DFT results

the RPA on the bulk modulus (on r²SCAN's orbitals) gives Zr$_{4}$ZnO$_{2}$ (Cmcm, no. 63) a bulk modulus in the random-phase approximation of 161 GPa.
the RPA on the bulk modulus (on r²SCAN's orbitals) gives chalcopyrite ZnSnP2 (I-42d) a bulk modulus in the random-phase approximation of 73.3 GPa. In the lab, it shows a bulk modulus of 69.4 GPa (chalcopyrite, 298 K).
the RPA on the bulk modulus (on r²SCAN's orbitals) predicts that Zn$_{2}$InGaO$_{5}$ (P6$_{3}$/mmc, no. 194) has a bulk modulus in the random-phase approximation of 172.9 GPa.
the RPA on the bulk modulus (on r²SCAN's orbitals) gives Y$_{3}$GaN$_{2}$ (P6$_{3}$/mmc, no. 194) a bulk modulus in the random-phase approximation of 119.1 GPa.
the RPA on the bulk modulus (on r²SCAN's orbitals) gives Ti3NbC4 (Cmmm) a bulk modulus in the random-phase approximation of 273 GPa.
the RPA on the bulk modulus (on r²SCAN's orbitals) predicts that YHfNi (P4/nmm, no. 129) has a bulk modulus in the random-phase approximation of 95.3 GPa.
the RPA on the bulk modulus (on r²SCAN's orbitals) gives BaZnO$_{2}$ (P3$_{1}$21, no. 152) a bulk modulus in the random-phase approximation of 97 GPa.
the RPA on the bulk modulus (on r²SCAN's orbitals) predicts that Ti2Si (I4/mcm) has a bulk modulus in the random-phase approximation of 144.5 GPa.